First-principles data

formula; space group; system; theory; remark; result
amorphous Zr53B28Cu13Ti6; -; -; DFT-r2SCAN; "a learned potential made the glass; the density missed its lab check"; "mean coordination by solid-angle shells 11.440; mean bond length by solid-angle shells 2.835 Å"
Bi4Au3O12; Im-3; -; DFT-r2SCAN; -; "Au quadrupolar coupling magnitude 198 MHz; highest Au NQR frequency 99.7 MHz"
ordered Na0.5Li0.5BNH5; P-1; P atom occupying a N lattice site (PN), site 2i at 0.11 0.76 0.14, in equilibrium with the phases into which the crystal would decompose; r2SCAN with HSE06 band edges; -; midgap formation energy 0.48 eV
KBe2(BO3)F2; R-3c; at 300 K; DFT-r2SCAN; -; median heat-carrier lifetime in the least thermally conductive direction 2.3 ps